Task: estimate the r2SCAN result for the Rh-Cu-Zn compound Rh3CuZn4 in I4/mmm, tetragonal.
Answer: magnetic moment 0.0 μB/atom

Task: estimate the r2SCAN result for magnesium platinum oxide (Mg2Pt3O8) in P63mc, hexagonal.
Answer: magnetic moment 0.0 μB/atom

Q: What does r2SCAN give for lithium tungsten oxide (Li3WO4) in P-1, triclinic?
A: The magnetic moment is 0.0 μB/atom.

Task: estimate the r2SCAN result for NaAl3Si3O11 in P21/c, monoclinic.
Answer: magnetic moment 0.0 μB/atom

Q: What does r2SCAN give for lanthanum molybdenum oxide (La4Mo2O11) in P42/n, tetragonal?
A: The magnetic moment is 0.0 μB/atom.

Task: estimate the r2SCAN result for calcium cadmium oxide (Ca4CdO5) in C2/m, monoclinic.
Answer: magnetic moment 0.0 μB/atom

Q: What does r²SCAN+rVV10 give for C4N4S3 in P21/m, monoclinic?
A: The magnetic moment is 0.0 μB/atom.

Q: What does r²SCAN+U give for Fe2GeO5 in P-1, triclinic?
A: The magnetic moment is 0.0 μB/atom.

Q: What does HSE06 give for Ga2SiTe in I-42d?
A: The magnetic moment is 0.0 μB/atom.

Q: What does r2SCAN give for Cu3Au-type Ni3In?
A: The magnetic moment is 0.2 μB/atom.

Q: What does r2SCAN give for ordered Mg0.25Zn0.75S in P-43m, cubic?
A: The magnetic moment is 0.0 μB/atom.

Q: What does r2SCAN give for CePdSn in Pnma?
A: The magnetic moment is 0.0 μB/atom.

Task: estimate the r²SCAN+rVV10 result for Sb3Te2S2 in C2/m.
Answer: magnetic moment 0.0 μB/atom

Task: estimate the r2SCAN result for PdAu in R-3m.
Answer: magnetic moment 0.0 μB/atom

Q: What does r2SCAN give for SrCa2MgSi2O8 in P-3?
A: The magnetic moment is 0.0 μB/atom.

Q: What does r²SCAN+rVV10 give for ordered AlSb0.5As0.5 in P-4m2, tetragonal?
A: The magnetic moment is 0.0 μB/atom.